Simulation summary

Compound; Symmetry; System; Method; Remark; Result
In-Sn compound InSn; P6_3/mmc; under biaxial strain of -1% in the (11-20) plane; MACE-MPA-0 (machine-learned potential); -; "strain energy 0.366 meV atom⁻¹; ⟨σ_∥⟩ (tension positive) -0.210 GPa"
Sc2InGaN4 (scandium indium gallium nitride); P2_1/m; under biaxial strain of -2.4% in the (001) plane, other dimensions fixed; PET-OMat-S (machine-learned potential); -; "strain energy 19.94 meV atom⁻¹; ⟨σ_∥⟩ (tension positive) -12.25 GPa"
BiIr2NbS8 (bismuth iridium niobium sulfide); Pmn2_1; under biaxial strain of +2% in the (001) plane; PBE+D3(BJ); -; "strain energy 9.051 meV atom⁻¹; ⟨σ_∥⟩ (tension positive) 3.392 GPa"
ZrPtS2Se2; C2/m; under biaxial strain of +1% in the (100) plane; PBE+D3(BJ); -; "strain energy 1.349 meV atom⁻¹; ⟨σ_∥⟩ (tension positive) 1.094 GPa"
La3TaO7 (lanthanum tantalum oxide); Cmmm; under biaxial strain of -0.5% in the (001) plane; PBE; -; "strain energy 0.625 meV atom⁻¹; ⟨σ_∥⟩ (tension positive) -1.062 GPa"
CeTe3; -; sheet, +1% biaxial strain in its plane; SevenNet-l3i5 (machine-learned potential); -; "strain energy 2.384 meV atom⁻¹; average in-plane stress (tensile positive) 1.524 N/m"
Mg-Tl-Ga compound Mg10TlGa; C2; under biaxial strain of -1.5% in the (001) plane; SevenNet-l3i5 (machine-learned potential); -; "strain energy 1.224 meV atom⁻¹; ⟨σ_∥⟩ (tension positive) -0.581 GPa"
Sc3In2N5 (scandium indium nitride); I4/mmm; under biaxial strain of -2% in the (001) plane; PET-OMat-S (machine-learned potential); -; "strain energy 10.79 meV atom⁻¹; ⟨σ_∥⟩ (tension positive) -7.505 GPa"
γ-magnesium orthosilicate; -; ε_[110] = -2.4%, uniaxial; rigid-ion Morse (force field); -; "strain energy 4.729 meV atom⁻¹; tension-positive uniaxial stress -6.640 GPa"
W-Mo-Al compound WMoAl10; P312; under biaxial strain of -2% in the (0001) plane; PET-OMAD-S (machine-learned potential); -; "strain energy 11.07 meV atom⁻¹; ⟨σ_∥⟩ (tension positive) -6.327 GPa"
Cr3Ge (chromium germanide); Pm-3m; under biaxial strain of -2.25% in the (111) plane; MACE-MPA-0 (machine-learned potential); -; "strain energy 12.63 meV atom⁻¹; ⟨σ_∥⟩ (tension positive) -7.717 GPa"
KZnP (potassium zinc phosphide); P6_3/mmc; under biaxial strain of +2% in the (0001) plane; PET-OMat-S+D3(BJ) (machine-learned potential); -; "strain energy 8.787 meV atom⁻¹; ⟨σ_∥⟩ (tension positive) 2.805 GPa"
HfNbSi2C4; P3m1; ε_[0001] = -0.75%, uniaxial; PET-MAD-S 1.6 (machine-learned potential); -; "strain energy 0.525 meV atom⁻¹; tension-positive uniaxial stress -1.674 GPa"
MgZnSi2O6; R3; under biaxial strain of +1% in the (10-10) plane; MACE-MPA-0 (machine-learned potential); -; "strain energy 1.891 meV atom⁻¹; ⟨σ_∥⟩ (tension positive) 3.230 GPa"
lanthanum tantalate; I-4m2; ε_[110] = +1%, uniaxial; PBEsol; -; "strain energy 0.463 meV atom⁻¹; tension-positive uniaxial stress 0.982 GPa"
Sc2AlGaO6 (scandium aluminum gallium oxide); R3; under biaxial strain of +2.4% in the (0001) plane; PET-OMAD-S (machine-learned potential); -; "strain energy 14.94 meV atom⁻¹; ⟨σ_∥⟩ (tension positive) 9.465 GPa"
TaWMo; Fmm2; +3% biaxial strain in the (001) plane, other dimensions held; MACE-MPA-0 (machine-learned potential); -; "strain energy 56.85 meV atom⁻¹; ⟨σ_∥⟩ (tension positive) 16.28 GPa"
Hf2ZrTiO8 (hafnium zirconium titanium oxide); Pmm2; under biaxial strain of +2% in the (001) plane, other dimensions fixed; MACE-MPA-0 (machine-learned potential); -; "strain energy 11.96 meV atom⁻¹; ⟨σ_∥⟩ (tension positive) 4.519 GPa"
K3Ta2NbO9 (potassium tantalum niobium oxide); P4/mmm; +6.75% shear, axes [100] and [001]; SevenNet-l3i5 (machine-learned potential); -; "strain energy 15.90 meV atom⁻¹; shear stress 5.770 GPa"
cesium copper trichloride; C222_1; under biaxial strain of +0.5% in the (001) plane; SevenNet-0 (machine-learned potential); -; "strain energy 0.116 meV atom⁻¹; ⟨σ_∥⟩ (tension positive) 0.129 GPa"
Cd2Zn3S3Se2; R3m; ε_[0001] = -1.5%, uniaxial; MACE-MPA-0+D3(BJ) (machine-learned potential); -; "strain energy 1.460 meV atom⁻¹; tension-positive uniaxial stress -1.331 GPa"
Pd-Au-Ag compound Pd2Au3Ag; C2/m; under biaxial strain of +1% in the (001) plane, other dimensions fixed; r²SCAN; doubtful: two programs disagree under PBEsol; strain energy 3.308 meV atom⁻¹
ZrMoN2 (zirconium molybdenum nitride); P-6m2; under biaxial strain of -0.5% in the (0001) plane; PET-OMAD-S (machine-learned potential); -; "strain energy 0.678 meV atom⁻¹; ⟨σ_∥⟩ (tension positive) -2.067 GPa"
WTeMo2O12; Cm; under biaxial strain of -1.5% in the (001) plane; PET-MAD-S 1.6 (machine-learned potential); -; "strain energy 7.685 meV atom⁻¹; ⟨σ_∥⟩ (tension positive) -6.110 GPa"
GeSi4; R3m; under biaxial strain of -1% in the (10-10) plane; Tersoff (force field); -; "strain energy 2.480 meV atom⁻¹; ⟨σ_∥⟩ (tension positive) -1.948 GPa"
Ag3Bi2SbSe6; P-3m1; +1.2% shear, axes [1-100] and [0001]; r²SCAN; -; "strain energy 0.232 meV atom⁻¹; shear stress 0.253 GPa"
YScTa2O8; P2; +2% uniaxial strain along [010]; rVV10; doubtful: it includes the strain energy of another functional's geometry; strain energy -2.073 meV atom⁻¹
Ga2AlPAs2; I-4m2; +3% biaxial strain in the (001) plane; PET-MAD-S 1.6 (machine-learned potential); -; "strain energy 13.13 meV atom⁻¹; ⟨σ_∥⟩ (tension positive) 3.132 GPa"
Al3ScN4 (aluminum scandium nitride); P-43m; ε_[110] = -1.6%, uniaxial; PET-MAD-S 1.6+D3(BJ) (machine-learned potential); -; "strain energy 2.402 meV atom⁻¹; tension-positive uniaxial stress -4.263 GPa"
Ti2NbN3; I4/mmm; +2.4% biaxial strain in the (001) plane, other dimensions held; PET-MAD-S 1.6 (machine-learned potential); -; "strain energy 22.08 meV atom⁻¹; ⟨σ_∥⟩ (tension positive) 13.76 GPa"
EuMnCoAs2; I-4m2; +2.4% uniaxial strain along [110], other dimensions held; SevenNet-0 (machine-learned potential); -; "strain energy 3.696 meV atom⁻¹; tension-positive uniaxial stress 2.698 GPa"
3R-copper indium oxide; -; under biaxial strain of +0.8% in the (11-20) plane; SevenNet-l3i5 (machine-learned potential); -; "strain energy 1.346 meV atom⁻¹; ⟨σ_∥⟩ (tension positive) 1.889 GPa"